DFT (r2SCAN) predicts that orthorhombic Hf2Ni3P3 (Pnma) has a volume of 14 Å³ per atom.
DFT (r2SCAN) gives orthorhombic Ti3MoRh (Cmcm) an electrons per atom (filled shells, Ti 3d) of 2.8, a band centre from the Fermi level (filled shells, Ti 3d) of -1.67 eV, an electrons per atom (filled shells, Mo 4d) of 5.6, a band centre from the Fermi level (filled shells, Mo 4d) of -1.67 eV, an electrons per atom (filled shells, Rh 4d) of 8.2 and a band centre from the Fermi level (filled shells, Rh 4d) of -3.29 eV.
DFT (r2SCAN) gives calciborite (calcium metaborate) (Pccn) a bulk modulus of 119 GPa.
r2SCAN+rVV10 predicts that tetragonal Ag4GaTe5 (I4/m) has a mean Bader basin volume (Ag) of 19.5 Å³, a mean Bader basin volume (Ga) of 15.5 Å³ and a mean Bader basin volume (Te) of 29.9 Å³.
DFT (r2SCAN) gives orthorhombic YCo4Ge (Cmmm) an energy of formation of -0.2 eV per atom.
r2SCAN+U shifted to the HSE06 gap gives tetragonal UGeMoO6 (P4_2nm) a refractive index at 589 nm (across c) of 2.37 and a refractive index at 589 nm (along c) of 2.55.
DFT (r2SCAN) gives orthorhombic Co2Ni3Pt3 (Immm) a log moment slope with log volume of 0.53 and a hydrostatic bulk modulus of 231 GPa.
r2SCAN+rVV10 shifted to the HSE06 gap predicts that Pd3P2S8 (P-3m1) has a refractive index at long wavelengths of 2.54, an electronic permittivity of 6.46, a refractive index at 589 nm of 2.77, a birefringence at long wavelengths of 0.196, a birefringence at 589 nm of 0.220 and a Abbe number of 7.3.
DFT (r2SCAN) gives tetragonal La2Cu2In (P4/mbm) an interband ε2 (0.5 eV) of 65, an interband ε2 (0.75 eV) of 57, an interband ε2 (1 eV) of 39, an interband ε2 (1.25 eV) of 24, an interband ε2 (1.5 eV) of 19 and an interband ε2 (2 eV) of 16.
r2SCAN + SOC predicts that orthorhombic strontium thioaluminate (Cccm) has a valence spin splitting of 0.00 meV, a valence spin splitting coefficient α of 0.00 eV Å, a conduction spin splitting of 0.00 meV and a conduction spin splitting coefficient α of 0.00 eV Å.
DFT (r2SCAN) gives Ba6Cu11F34 (P-1) a nearest neighbours (Cu–F) of 1.86 Å and a nearest neighbours (Ba–F) of 2.64 Å.
r2SCAN+U+rVV10 predicts that monoclinic K3Ag2FeCl9 (C2/m) has a net moment of 0.3 μB per atom.